First-principles data

Task: estimate the r²SCAN result for half-Heusler MgPtSn.
Answer: phonon-limited resistivity at 300 K along the most conductive direction (r2SCAN) 7.14 micro-ohm cm, ratio of the largest to the smallest principal resistivity calculated with r2SCAN 1, r2SCAN electron-phonon resistivity at 77 K in the Ziman approximation 1.31 micro-ohm cm, phonon-limited (1/ρ)(dρ/dT) at T = 300 K from r2SCAN 0.35 % per K, Drude transport lifetime τ_tr at T = 300 K 12.6 fs and r2SCAN plasma frequency 7.36 eV

Q: What does r²SCAN give for Ge1 H1 Sr1 in No. 63?
A: The phonon-limited resistivity at 300 K along the most conductive direction (r2SCAN) is 23.28 micro-ohm cm, the ratio of the largest to the smallest principal resistivity calculated with r2SCAN is 4.2, the r2SCAN electron-phonon resistivity at 77 K in the Ziman approximation is 9.01 micro-ohm cm, the relative temperature coefficient of the electron-phonon resistivity, d(ln ρ)/dT, at 300 K is 0.359 % per K, the Drude relaxation time at 300 K (r2SCAN) is 8.1 fs and the r2SCAN plasma frequency is 3.63 eV.

Q: What does r²SCAN give for C15 Laves phase BaPd2 in No. 227?
A: The phonon-limited resistivity at 300 K along the most conductive direction (r2SCAN) is 37.21 micro-ohm cm.

Task: estimate the r²SCAN result for Al1 Cu2 Li1 in No. 225.
Answer: phonon-limited resistivity at 300 K along the most conductive direction (r2SCAN) 4.27 micro-ohm cm, ratio of the largest to the smallest principal resistivity calculated with r2SCAN 1, r2SCAN electron-phonon resistivity at 77 K in the Ziman approximation 0.64 micro-ohm cm, relative temperature coefficient of the electron-phonon resistivity, d(ln ρ)/dT, at 300 K 0.38 % per K, Drude relaxation time at 300 K (r2SCAN) 15.0 fs and r2SCAN plasma frequency 8.74 eV

Task: estimate the r²SCAN result for YAuSiH in P-3m1.
Answer: phonon-limited resistivity at 300 K along the most conductive direction (r2SCAN) 37.09 micro-ohm cm, ratio of the largest to the smallest principal resistivity calculated with r2SCAN 1.05, r2SCAN electron-phonon resistivity at 77 K in the Ziman approximation 6.33 micro-ohm cm, phonon-limited (1/ρ)(dρ/dT) at T = 300 K from r2SCAN 0.38 % per K, Drude relaxation time at 300 K (r2SCAN) 11.3 fs and r2SCAN plasma frequency 3.39 eV

Q: What does r²SCAN give for Ca2 Cu3 Ga1 in No. 8?
A: The phonon-limited resistivity at 300 K along the most conductive direction (r2SCAN) is 23.44 micro-ohm cm, the ratio of the largest to the smallest principal resistivity calculated with r2SCAN is 2.38, the r2SCAN electron-phonon resistivity at 77 K in the Ziman approximation is 6.40 micro-ohm cm, the phonon-limited (1/ρ)(dρ/dT) at T = 300 K from r2SCAN is 0.352 % per K, the Drude relaxation time at 300 K (r2SCAN) is 10.1 fs and the r2SCAN plasma frequency is 3.72 eV.

Task: estimate the r²SCAN result for Ba1 Sn3 Zn1 in No. 107.
Answer: phonon-limited resistivity at 300 K along the most conductive direction (r2SCAN) 15.27 micro-ohm cm, ratio of the largest to the smallest principal resistivity calculated with r2SCAN 9.18, r2SCAN electron-phonon resistivity at 77 K in the Ziman approximation 4.82 micro-ohm cm, phonon-limited (1/ρ)(dρ/dT) at T = 300 K from r2SCAN 0.34 % per K, Drude relaxation time at 300 K (r2SCAN) 6.8 fs and r2SCAN plasma frequency 5.74 eV

Task: estimate the r²SCAN result for Au2 Si2 Th1 in No. 139.
Answer: phonon-limited resistivity at 300 K along the most conductive direction (r2SCAN) 27.36 micro-ohm cm

Task: estimate the r²SCAN result for half-Heusler MgNiSb.
Answer: phonon-limited resistivity at 300 K along the most conductive direction (r2SCAN) 8.63 micro-ohm cm, ratio of the largest to the smallest principal resistivity calculated with r2SCAN 1, electron-phonon resistivity at 77 K in the Ziman approximation 1.24 micro-ohm cm, phonon-limited (1/ρ)(dρ/dT) at T = 300 K from r2SCAN 0.37 % per K, Drude relaxation time at 300 K (r2SCAN) 16.3 fs and r2SCAN plasma frequency 5.89 eV

Q: What does r²SCAN give for CaRhH3 in Pm-3m?
A: The phonon-limited resistivity at 300 K along the most conductive direction (r2SCAN) is 1.93 micro-ohm cm, the ratio of the largest to the smallest principal resistivity calculated with r2SCAN is 1, the electron-phonon resistivity at 77 K in the Ziman approximation is 0.14 micro-ohm cm, the phonon-limited (1/ρ)(dρ/dT) at T = 300 K from r2SCAN is 0.72 % per K, the Drude relaxation time at 300 K (r2SCAN) is 66.2 fs and the r2SCAN plasma frequency is 6.19 eV.

Task: estimate the r²SCAN result for CaMgZn2Si2 in P-6m2.
Answer: phonon-limited resistivity at 300 K along the most conductive direction (r2SCAN) 42.06 micro-ohm cm, ratio of the largest to the smallest principal resistivity calculated with r2SCAN 1.74, r2SCAN electron-phonon resistivity at 77 K in the Ziman approximation 9.53 micro-ohm cm, phonon-limited (1/ρ)(dρ/dT) at T = 300 K from r2SCAN 0.367 % per K, Drude relaxation time at 300 K (r2SCAN) 8.8 fs and r2SCAN plasma frequency 3.08 eV

Task: estimate the r²SCAN result for MoTcP2 in P-6m2.
Answer: phonon-limited resistivity at 300 K along the most conductive direction (r2SCAN) 17.11 micro-ohm cm, ratio of the largest to the smallest principal resistivity calculated with r2SCAN 3.84, r2SCAN electron-phonon resistivity at 77 K in the Ziman approximation 2.98 micro-ohm cm, phonon-limited (1/ρ)(dρ/dT) at T = 300 K from r2SCAN 0.38 % per K, Drude relaxation time at 300 K (r2SCAN) 10.7 fs and r2SCAN plasma frequency 4.50 eV